DFT results

## triclinic RuW2Se4 (space group P-1, triclinic)
r²SCAN+rVV10 results
mass per unit volume: 8.79 g/cm³
energy relative to competing phases: -3 meV per atom
crystal binding energy relative to isolated atoms: 5.43 eV/atom

## orthorhombic Cs2PdTe2 (space group Pmmn, orthorhombic)
DFT-r2SCAN results
r2SCAN high-frequency relative permittivity: 6.67

## hexagonal Sr17O16(O2) (space group P-6m2, hexagonal)
r²SCAN, with faces that a learned potential relaxed and DFT didn't results
E_f (5 nm NP, from slabs relaxed by MLIP, not DFT): -2.620 eV/atom

## tetragonal BaSr2BiBr3 (space group P4/mmm, tetragonal), (102) surface
DFT-r2SCAN results
surface energy γ: 0.36 J/m2